Simulation summary

When the reaction CHCN* → CH* + CN* on Si-terminated CoSi2(111) is calculated with harmonic transition-state theory on RPBE//rev-vdW-DF2, the log10(k_f/s⁻¹) at 200 °C is -1.9, the log10(k_f/s⁻¹) at 300 °C is 0.7, the log10(k_f/s⁻¹) at 400 °C is 2.5 and the log10 k_b (s⁻¹ per site, unit coverages) at 300 °C is 9.3.

We ran harmonic transition-state theory on r2SCAN+rVV10//rev-vdW-DF2 on the reaction Cu(Me-amd)* + O* → Cu(CH3NC(CH3)NCH2)* + OH* on Cu(111) (Me-amd: N,N'-dimethylacetamidinate) (remark: the same calculation in rev-vdW-DF2 missed its lab check on barriers) and found that its log₁₀(k_1/s⁻¹), forward step, per site with θ = 1 for each adsorbed reactant, T = 200 °C is 4.2, its log₁₀(k_1/s⁻¹), forward step, per site with θ = 1 for each adsorbed reactant, T = 300 °C is 5.7, its log₁₀(k_1/s⁻¹), forward step, per site with θ = 1 for each adsorbed reactant, T = 400 °C is 6.8 and its log10 k_b (s⁻¹ per site, unit coverages) at 300 °C is 4.0.

We ran harmonic transition-state theory on optB88-vdW//rev-vdW-DF2 on *Al(C2H5)I → *Al(C2H5) + *I on Al3Ta(110) (Al-terminated) (remark: the same calculation in rev-vdW-DF2 missed its lab check on barriers; the saddle has no imaginary mode on a rigid slab) and found that its log10(k_f/s⁻¹) at 200 °C is 9.3, its log10(k_f/s⁻¹) at 300 °C is 9.9, its log10(k_f/s⁻¹) at 400 °C is 10.3 and its log10 k_b (s⁻¹ per site, unit coverages) at 300 °C is 12.5.

When the reaction Ti(cyclo[CCHCHCHCHCH])(C6H6)* → Ti(C6H6)* + cyclo[CCHCHCHCHCH]* on Si-terminated C49-TiSi2(021) (axes a < c < b) is calculated with harmonic transition-state theory on RPBE//rev-vdW-DF2, the log10(k_f/s⁻¹) at 200 °C is 10.3, the log10(k_f/s⁻¹) at 300 °C is 10.9, the log10(k_f/s⁻¹) at 400 °C is 11.3 and the log10 k_b (s⁻¹ per site, unit coverages) at 300 °C is -0.4.

When cyclo[C(CH2CH3)CH2CH2CH2CHCH]* → cyclo[C(CH2CH3)CH2CH2CHCHCH]* + H* on Mo(111) is calculated with harmonic transition-state theory on RPBE//rev-vdW-DF2, the log10(k_f/s⁻¹) at 200 °C is 11.2, the log10(k_f/s⁻¹) at 300 °C is 11.5, the log10(k_f/s⁻¹) at 400 °C is 11.7 and the log10 k_b (s⁻¹ per site, unit coverages) at 300 °C is 6.8.

We ran harmonic transition-state theory on r2SCAN+rVV10//rev-vdW-DF2 on the reaction Ni(acac)2* → Ni(acac)* + acac* on Al/Ni-terminated NiAl(110) precovered with 1.8 acac per nm² (1.64 nm² cell, acac: acetylacetonate) (remark: the same calculation in rev-vdW-DF2 missed its lab check on clean surfaces' barriers; DFT didn't follow the whole path; may be too fast, as any rise to the separated fragments isn't counted) and found that its log10(k_f/s⁻¹) at 200 °C is 0.8, its log10(k_f/s⁻¹) at 300 °C is 2.9, its log10(k_f/s⁻¹) at 400 °C is 4.3 and its log10 of the reactive sticking coefficient at 300 °C, neglecting site blocking by the layer is 0.0.

We ran harmonic transition-state theory on rev-vdW-DF2 on *CH3CO → *CH3C + *O over Rh(211) (remark: this method missed its lab check on barriers) and found that its log10(k_f/s⁻¹) at 200 °C is 2.6, its log10(k_f/s⁻¹) at 300 °C is 4.1, its log10(k_f/s⁻¹) at 400 °C is 5.2 and its log10 k_b (s⁻¹ per site, unit coverages) at 300 °C is 2.7.

We ran harmonic transition-state theory on rev-vdW-DF2 on the reaction Al(CH3)2ClI* → Al(CH3)2Cl* + I* on Al-terminated θ-CuAl2(001) (remark: this method missed its lab check on barriers; the saddle has no imaginary mode on a rigid slab) and found that its log10(k_f/s⁻¹) at 200 °C is 11.1, its log10(k_f/s⁻¹) at 300 °C is 11.2, its log10(k_f/s⁻¹) at 400 °C is 11.2 and its log10 k_b (s⁻¹ per site, unit coverages) at 300 °C is 9.7.

When the reaction HCOOH* → HCOO* + H* on Ru(10-15) is calculated with harmonic transition-state theory on rev-vdW-DF2 (remark: this method missed its lab check on barriers), the log10(k_f/s⁻¹) at 200 °C is 10.9, the log10(k_f/s⁻¹) at 300 °C is 11.5, the log10(k_f/s⁻¹) at 400 °C is 11.9, the log10 k_b (s⁻¹ per site, unit coverages) at 300 °C is -0.7 and the log₁₀ of the surface reaction probability per collision from the gas phase at 300 °C is 0.0.

We ran harmonic transition-state theory on optB88-vdW//rev-vdW-DF2 on the reaction MoO(NH2)Cl2* → MoO(NH2)Cl* + Cl* on Mo/N-terminated β-Mo2N(001) (remark: the same calculation in rev-vdW-DF2 missed its lab check on barriers; the program warned about an electronic state) and found that its log10(k_f/s⁻¹) at 200 °C is 7.5, its log10(k_f/s⁻¹) at 300 °C is 8.5, its log10(k_f/s⁻¹) at 400 °C is 9.2 and its log10 k_b (s⁻¹ per site, unit coverages) at 300 °C is 10.1.

We ran harmonic transition-state theory on rev-vdW-DF2 on the reaction CH2C(CH)OH* → CH2COH* + CH* on Ir(111) (remark: this method missed its lab check on barriers) and found that its log10(k_f/s⁻¹) at 200 °C is 7.5, its log10(k_f/s⁻¹) at 300 °C is 8.4, its log10(k_f/s⁻¹) at 400 °C is 9.1 and its log10 k_b (s⁻¹ per site, unit coverages) at 300 °C is 3.6.

When the reaction CH2OH* → HCHO* + H* on Al/Ir-terminated IrAl(110) is calculated with harmonic transition-state theory on rev-vdW-DF2 (remark: this method missed its lab check on barriers), the log10(k_f/s⁻¹) at 200 °C is 9.6, the log10(k_f/s⁻¹) at 300 °C is 10.1, the log10(k_f/s⁻¹) at 400 °C is 10.5 and the log10 k_b (s⁻¹ per site, unit coverages) at 300 °C is 5.9.